Calculations on Ba3 Ce1 Mg1 S6 [R-3c, No. 167] with r2SCAN+rVV10 yield a distance to the next valence band of 0.00 eV.
Calculations on CaNi2P4 [I4/mmm] with r2SCAN meta-GGA yield a field gradient Vzz (Ca) of -2.59 ×10²¹ V/m², a field gradient's asymmetry (Ca) of 0.00, a quadrupole coupling size (Ca) of 2.55 MHz, a highest NQR line (Ca) of 0.547 MHz, a field gradient Vzz (Ni) of -1.81 ×10²¹ V/m² and a field gradient's asymmetry (Ni) of 0.00.
Calculations on FrAgCu2Se2 [C2/m] with r2SCAN+rVV10 yield a hole mass (along b) of 0.33 m_e, a hole mass (along [101]) of 1.4 m_e and a hole mass (at 20° from [10−1]) of 2.1 m_e.
Calculations on Au4 Si1 Sr2 Zn3 [P-4m2, No. 115] with r2SCAN meta-GGA yield a mean Bader charge (Sr) of 1.45 e, a mean Bader charge (Au) of -1.03 e, a mean Bader charge (Zn) of 0.31 e and a mean Bader charge (Si) of 0.26 e.